Calculated properties

Q: What does HSE06 hybrid DFT give for the (110) surface of Mg₃Y₂Sc (space group P4/mmm, No. 123) (7.8-Å-thick slab)?
A: The density of states within about 0.2 eV of the Fermi level is 0.850 states/eV per atom.